When a vacancy of Zn in wurtzite ZnO (P63mc) (charge -1, spin 1/2, about Cs symmetry, nucleus: Zn with 4 O at 1.96 to 1.98 Å, 4.82 Å from the atom with the most spin, mean of 2 alike) is calculated with DFT-HSE06 (remark: the sign means little, as η is near 1), the quadrupole coupling eQVzz/h of ⁶⁷Zn is 2.83 MHz and the field-gradient asymmetry η is 0.99.